DFT results

Ge3Si13 (space group R3m, no. 160) was studied in r²SCAN, where its unit-cell parameter a equals 7.753 angstrom and its c lattice constant equals 18.95 angstrom.
Within r²SCAN, the point defect Cl_O in ZnCdO2 (space group R-3m, no. 166) (x_Cl = 25%) is found to have a unit-cell parameter a of 3.203 angstrom, a c lattice constant of 19.25 angstrom, an average bond length at the dopant site (6 nearest neighbors) of 2.807 angstrom and a ΔV/V (per-atom volumes) of 26.06 %.
Within GGA-PBE, Sn2Si3C2Ge3 (space group P1, no. 1) is found to have a unit-cell parameter a of 3.729 angstrom, a length of lattice vector b of 5.437 angstrom and a c lattice constant of 9.999 angstrom.
Within GGA-PBEsol, AlGaInP3 (space group P3m1, no. 156) ((0001) biaxial strain ε_∥ = +1%, ordered-cell indexing) is found to have a unit-cell parameter a of 3.995 angstrom and a c lattice constant of 9.648 angstrom.